Simulation summary

| Compound | Symmetry | Case | Method | Result |
|---|---|---|---|---|
| Pt₅TiP | P4/mmm | sulfur dopant on a phosphorus site, 1 in 4 | PBEsol | average DOS within approximately ±0.4 eV of the Fermi level 0.639 states/eV per atom |
| Zn₂Cu₅CdAu₈ | Cm | far pair | PBEsol | average DOS within approximately ±0.4 eV of the Fermi level 0.288 states/eV per atom |
| Cr₃MoNbC₂ | Cm | - | LDA | average DOS within approximately ±0.4 eV of the Fermi level 0.700 states/eV per atom |
| cubic Ti₂C | - | barium dopant on a titanium site, 3.12% Ba | OFR2 | average DOS within approximately ±0.4 eV of the Fermi level 0.564 states/eV per atom |
| CuAu-I-type PdMn | - | bismuth dopant on a manganese site, 1 in 16 | EV93 | average DOS within approximately ±0.4 eV of the Fermi level 0.422 states/eV per atom; DOS spin polarization near E_F 2.27 %; total spin moment per cell 3.925 Bohr magnetons; highest spin moment of any atom 3.962 Bohr magnetons |
| Cr₂WTa | Fm3̄m | vanadium dopant on a chromium site, 1 in 16 | HSE06 | average DOS within approximately ±0.4 eV of the Fermi level 0.534 states/eV per atom |
| PtRh₂Zr₅ | Fmmm | neutral platinum antisite on the zirconium site (15-fold site), 32-atom cell | HSE06 | average DOS within approximately ±0.4 eV of the Fermi level 0.713 states/eV per atom |
| 6R-TaS₂ | - | iodine dopant on a sulfur site (site 1 of 4), 25% I | rVV10 | average DOS within approximately ±0.4 eV of the Fermi level 0.588 states/eV per atom |